Simulation summary

[ωB97M-V//r2SCAN+rVV10] a-SiO2 with a surface OH coverage of 4.1 per nm², reaction [C4H7O2]* + HfCp(NMe2)3 → NMe2* + [C4H7O2]Hf(C5H5)(NMe2)2 (HfCp(NMe2)3 = (cyclopentadienyl)tris(dimethylamido)hafnium) at a full inhibitor layer of butanoic acid (bound by nPrCOOH + OH* → C4H7O2* + H2O; 3.4 per nm²), less one molecule per cell,, 1.45 nm² cell (remark: not checked against measurements; one patch of a glass that a learned potential made; the separated products may be too high; the slab has a lower form): energy of the separated products relative to the separated reactants = -0.52 eV
[r2SCAN with semicore states] amorphous In-Ga-Zn oxide (In:Ga:Zn = 10:1:1), O atom (bonded to 2 In and 2 Zn at 1.91 to 2.21 Å), defect-free, quenched sample 2 (remark: such values missed their lab check; a learned potential made the glass): NQCC C_Q for ¹⁷O = 2.85 MHz
[r2SCAN+rVV10] wurtzite AlN with Mg on 8.33% of the cation sites and Ti on 8.33% of the cation sites, (0001) film at 0% biaxial strain, one quasi-random Al40Mg4Ti4N48 cell, single domain (remark: not checked against measurements): stiffness coefficient C11 = 368 GPa, stiffness coefficient C12 = 142 GPa, stiffness coefficient C13 = 116 GPa, stiffness coefficient C33 = 312 GPa, stiffness coefficient C44 = 112 GPa
[rev-vdW-DF2] SiCl adlayer on the Ru(0001) surface, 1.02 nm² cell: Φ(θ = 10.8 nm⁻²) = 4.90 eV, average Bader charge per adsorbate at a coverage of 10.8 nm⁻² = 0.46 e